1. near-interface Ga vacancy with added H in an amorphous Al₂O₃/amorphous InGa₃Zn₂O₈ stack, d_int = 2.2 Å (in a-InGa₃Zn₂O₈, from interface #1): r2SCAN (remark: one site in one model; this method missed its lab check) O-H bond length (charge state 0) 0.987 Å, harmonic O-H stretch wavenumber (charge state 0) 3309 cm-1, anharmonic O-H stretch wavenumber (charge state 0) 3009 cm-1, harmonic O-D stretch wavenumber (charge state 0) 2409 cm-1, anharmonic O-D stretch wavenumber (charge state 0) 2252 cm-1
2. O vacancy with added NH near the interface of amorphous Al₂O₃ on amorphous InGaZnO₄, d_int = 0.6 Å (in a-Al₂O₃, from interface #1): r2SCAN (remark: one site in one model; the passivant doesn't stay bonded at the defect; this method missed its lab check) O-H bond length (charge state 0) 0.973 Å, harmonic O-H stretch wavenumber (charge state 0) 3597 cm-1, anharmonic O-H stretch wavenumber (charge state 0) 3381 cm-1, harmonic O-D stretch wavenumber (charge state 0) 2618 cm-1, anharmonic O-D stretch wavenumber (charge state 0) 2504 cm-1
3. O-deficient site (V_O) with 2 H added, close to the a-SiO₂/a-InGaZnO₄ interface, d_int = 1.6 Å (in a-SiO₂, from interface #1): r2SCAN (remark: one site in one model; the passivant doesn't stay bonded at the defect; its depth differs with its charge; this method missed its lab check) O-H bond length (charge state +4) 1.023 Å, harmonic O-H stretch wavenumber (charge state +4) 2611 cm-1, anharmonic O-H stretch wavenumber (charge state +4) 2030 cm-1, harmonic O-D stretch wavenumber (charge state +4) 1901 cm-1, anharmonic O-D stretch wavenumber (charge state +4) 1598 cm-1
4. Ge substituting for In, with extra H, close to the interface of amorphous Al₂O₃ with bixbyite-type In₂O₃(001), distance to interface 1: 3.7 Å, bixbyite In₂O₃ side: r2SCAN (remark: one site in one model; this method missed its lab check) O-H bond length (charge state +2) 0.979 Å, harmonic O-H stretch wavenumber (charge state +2) 3446 cm-1, anharmonic O-H stretch wavenumber (charge state +2) 3200 cm-1, harmonic O-D stretch wavenumber (charge state +2) 2509 cm-1, anharmonic O-D stretch wavenumber (charge state +2) 2378 cm-1
5. O-deficient site (V_O) with 2 H added, close to the a-HfO₂/a-In₂O₃ interface, d_int = 0.6 Å (in a-In₂O₃, from interface #1): r2SCAN (remark: one site in one model; the passivant doesn't stay bonded at the defect; this method missed its lab check) O-H bond length (charge state +4) 0.987 Å, harmonic O-H stretch wavenumber (charge state +4) 3288 cm-1, anharmonic O-H stretch wavenumber (charge state +4) 2971 cm-1, harmonic O-D stretch wavenumber (charge state +4) 2393 cm-1, anharmonic O-D stretch wavenumber (charge state +4) 2228 cm-1